Computed values

| formula | space group | theory | remark | highest phonon wavenumber at q = 0 (without LO–TO splitting) [cm⁻¹] |
|---|---|---|---|---|
| Fe6AlGaSi4 | I4/mmm, no. 139 | PBEsol | without LO-TO splitting | 437 |